1. cubic TiC in Fm3̄m, La diffusion via vacancies, substitutional on the Ti site, paired with V_Ti: r²SCAN (remark: not checked against measurements) E_b(solute–vacancy), with E_b > 0 for attraction 3.57 eV
2. Ni2Al3 in P-3m1, W migration by the vacancy mechanism, on Ni's site, paired with a vacancy of Ni: optB86b-vdW on r²SCAN geometries (remark: not checked against measurements) E_b(solute–vacancy), with E_b > 0 for attraction 0.76 eV
3. hexagonal MoP in P6̄m2, Ca diffusion via vacancies, substitutional on the Mo site, paired with V_Mo: PBEsol on r²SCAN geometries (remark: not checked against measurements; a structure wasn't relaxed in its final electronic state) E_b(solute–vacancy), with E_b > 0 for attraction 0.25 eV
4. hexagonal TiB₂ in P6/mmm, Au diffusion via vacancies, substitutional on the Ti site, paired with V_Ti: optB86b-vdW on r²SCAN geometries (remark: not checked against measurements; may not be converged with the cell's size) E_b(solute–vacancy), with E_b > 0 for attraction 0.47 eV
5. cubic HfC in Fm3̄m, Ga diffusion via vacancies, substitutional on the Hf site, paired with V_Hf: PBEsol on r²SCAN geometries (remark: not checked against measurements; a lower resting form isn't counted) E_b(solute–vacancy), with E_b > 0 for attraction 1.68 eV
6. cubic OsAl in Pm3̄m, W diffusion via vacancies, W substituting for Os together with an Os vacancy as the initial state, whose lowest-energy solute-vacancy complex places W on an Al site: RPBE on r²SCAN geometries (remark: not checked against measurements; may not be converged with the cell's size; the host rearranges differently round the pair and the lone vacancy) E_b(solute–vacancy), with E_b > 0 for attraction 0.84 eV
7. cubic IrAl in Pm3̄m, Fe diffusion via vacancies, substitutional on the Al site, paired with V_Al: RPBE on r²SCAN geometries (remark: not checked against measurements) E_b(solute–vacancy), with E_b > 0 for attraction -0.07 eV
8. Nb2N in P-31m, K migration by the vacancy mechanism, on Nb's site, paired with a vacancy of Nb: PBEsol on r²SCAN geometries (remark: not checked against measurements) E_b(solute–vacancy), with E_b > 0 for attraction 1.59 eV
9. TaN in P-62m, Hf migration by the vacancy mechanism, on Ta's site, paired with a vacancy of Ta: r²SCAN (remark: not checked against measurements; may not be converged with the cell's size) E_b(solute–vacancy), with E_b > 0 for attraction -0.21 eV
10. cubic TaC in Fm3̄m, In diffusion via vacancies, substitutional on the C site, paired with V_C: optB86b-vdW on r²SCAN geometries (remark: not checked against measurements) E_b(solute–vacancy), with E_b > 0 for attraction 0.22 eV
11. tetragonal Ru₂Al₃ in I4/mmm, Ag diffusion via vacancies, substitutional on the Ru site, paired with V_Ru: PBEsol on r²SCAN geometries (remark: not checked against measurements) E_b(solute–vacancy), with E_b > 0 for attraction 0.25 eV
12. hexagonal TaSi₂ in P6₂22, Ir diffusion via vacancies, substitutional on the Si site, paired with V_Si: r²SCAN (remark: not checked against measurements) E_b(solute–vacancy), with E_b > 0 for attraction 0.53 eV